Calculated properties

With r2SCAN+rVV10, we obtain for ScInTe2 [R-3m, No. 166] a net magnetic moment of 0.00 μB per atom.

With r2SCAN+D4, we obtain for ZnWO2Cl4 [Cm, No. 8] a net magnetic moment of 0.00 μB per atom.

Calculations on BaAgGe [P63/mmc, No. 194] with DFT-r2SCAN yield a net magnetic moment of 0.00 μB per atom.

With DFT-r2SCAN, we obtain for Sn3Se2S4 [P-3m1, No. 164] a net magnetic moment of 0.00 μB per atom.

Calculations on O3-NaRhO2 [R-3m, No. 166] with r2SCAN+rVV10 yield a net magnetic moment of 0.00 μB per atom.

Calculations on Y2Se3Br [C2/m] with rev-vdW-DF2 yield a net magnetic moment of 0.00 μB per atom.

With DFT-PBE, we obtain for YScFe4 [F-43m] a net magnetic moment of 0.97 μB per atom.

With r2SCAN+rVV10, we obtain for AgGaCl5 [C2] a net magnetic moment of 0.00 μB per atom.

Calculations on LuZrSb [P4/nmm, No. 129] with r2SCAN+rVV10 yield a net magnetic moment of 0.00 μB per atom.

With r2SCAN+U, we obtain for Li2SrMnF6 [R3, No. 146] a net magnetic moment of 0.00 μB per atom.

With DFT-r2SCAN, we obtain for NbMo5 [Cmmm, No. 65] a net magnetic moment of 0.00 μB per atom.

With DFT-r2SCAN, we obtain for bismuth triborate [I-42d, No. 122] a net magnetic moment of 0.00 μB per atom.